DFT results

1. Cu2ZnGeO4 (space group Pc): r²SCAN average volume per atom 11.8 Å3/atom
2. AlYCaBaPo$_5$ (space group Cmc2$_1$): r2SCAN+rVV10 magnetic moment 0.00 μB/atom
3. Co$_2$HgS$_2$ (space group I4/mmm): PBE density ρ 5.60 g/cm3, energy relative to the most stable decomposition products 53 meV per atom, E$_{coh}$ 3.59 eV atom⁻¹, total density of states (TDOS) at E$_F$ 0.53 per eV per atom
4. Co2Ni3IrP3 (space group Amm2), (131) surface: RPBE (remark: relaxed again to a volume 8% larger than its try's) adsorption energy of atomic nitrogen at the GGA-RPBE level 0.26 eV, adsorption energy of atomic oxygen at the GGA-RPBE level 0.39 eV, nitrogen adsorption energy minus oxygen adsorption energy calculated with the RPBE functional -0.13 eV
5. CsPt2P2 (space group I4/mmm), (102) surface: r2SCAN+rVV10 (remark: perhaps lowered by a distortion) surface energy γ 0.49 J m-2
6. Al$_3$GaAs$_4$ with a thickness of 0.8 µm and a doping concentration of 1 × 10¹⁵ cm⁻³: VASP (PBE) reverse breakdown voltage 30.9 V, common logarithm of the tunnelling current at the onset of breakdown -17.9 A/cm², electron drift velocity at breakdown 0.624 10⁷ cm/s, electric field for a hole ionisation coefficient of 10⁴ cm⁻¹ 0.408 MV/cm
7. AlB2 (space group P6/mmm): r²SCAN density ρ 3.18 g/cm3, energy relative to the most stable decomposition products 18 meV per atom, E$_{coh}$ 5.37 eV atom⁻¹, total density of states (TDOS) at E$_F$ 0.12 per eV per atom; vs measured: density 3.17 g/cm³ (hexagonal, X-ray density)
8. Rh5AuGa4 (space group P4/mmm): PBEsol magnetic moment 0.00 μB/atom
9. ZrAsP (space group Pnma): LDA average volume per atom 17.0 Å3/atom
10. SnSe, doped with 10^19.45 cm⁻³ Na, grown at 200 °C with anion share 1: VASP (PBEsol) log₁₀(p/cm⁻³) 19.47, acceptor ionization energy 0.00147 eV, base-10 logarithm of the equilibrium solubility in cm⁻³ 20.08, supersaturation expressed as a chemical potential difference -0.159 eV
11. MgSb2As2 (space group P41212): r²SCAN magnetic moment 0.00 μB/atom
12. FeMnTaSi (space group F$\bar{4}$3m): r²SCAN average volume per atom 12.2 Å3/atom